Computed values

At the PET-OMAD-S+D3(BJ) (machine-learned potential) level, rhombohedral ordered GaTe₀.₂₅Se₀.₅S₀.₂₅ (R3m, No. 160) (biaxially strained by +1.5% in the (0001) plane) shows an E_strained − E_unstrained of 3.539 meV/atom and an average in-plane stress (σxx + σyy)/2 (tensile > 0) of 1.577 GPa.
According to PET-MAD-S 1.6 (machine-learned potential), trigonal zinc silicon nitride (P3m1, No. 156) (strained +0.75% in shear between [112̄0] and [11̄00]) has an E_strained − E_unstrained of 0.186 meV/atom and a shear stress of 0.789 GPa.